K2NaScO3 in #67 by DFT-HSE06 → calculated band gap 4.31 eV
KSbBr4 in #15 by DFT-HSE06 → calculated band gap 3.48 eV
BaTaNbO6 in #26 by DFT-r2SCAN → calculated band gap 3.20 eV
rock-salt BaS in #225 by r²SCAN+rVV10 → calculated band gap 2.50 eV [measured: band gap 3.8 eV (rock salt)]
Rb2LuInF6 in #87 by DD-r²SCANH with spin-orbit coupling → calculated band gap 6.64 eV
ScPtGa in #62 by r²SCAN+rVV10 → calculated band gap 0.00 eV
RbK2Te3 in #63 by r²SCAN+rVV10 → calculated band gap 0.00 eV
alpha-SnSe in Pnma by DD-r²SCANH with spin-orbit coupling → calculated band gap 0.88 eV [measured: band gap 0.9 eV (orthorhombic)]